- InGa3Te2S2 in P3m1: r2SCAN+D3(BJ) cell volume per atom 26.9 Å^3/atom
- ZnTl2SiTe4 in I-42m: BEEF-vdW cell volume per atom 33.0 Å^3/atom